Computed values

With r2SCAN+rVV10//rev-vdW-DF2, we obtain for AlH(CH₃) adsorbed on the Al/Ni-terminated (110) surface of NiAl precovered with 2.4 dmap per nm² (1.64 nm² cell, dmap: 1-dimethylamino-2-propoxide) (remark: the same calculation in rev-vdW-DF2 missed its lab check on clean surfaces; the layer has a lower arrangement that the search missed) a ΔE_form with Al(s) and CH₄(g) as reference states of -1.23 eV.